{"formula": "amorphous HfO2 (6.7 OH/nm²) after the reaction O-H* + Ru(PhEt)(Et-chd) → O-Ru(PhEt)(Et-chd·H)*", "case": "reaction Ru(PhEt)(Et-chd·H)* + H2 → Ru(Et-chd·H)(H2)* + PhEt (with further changes of bonds), 10 Pa gas pressure, 1.19 nm² cell", "xc": "transition-state theory on r2SCAN+rVV10", "remark": "not checked against measurements; a lower path may exist; one patch of a glass that a learned potential made; other bonds change too; the precursor's own reaction is doubtful; the saddle covers only part of the step; with estimated vibrations", "log10(net TOF / s⁻¹) at 150 °C, without competing reactions": -11.1, "log10(net TOF / s⁻¹) at 250 °C, without competing reactions": -8.4, "log10(net TOF / s⁻¹) at 350 °C, without competing reactions": -6.6, "log10(net TOF / s⁻¹) at 450 °C, without competing reactions": -5.3}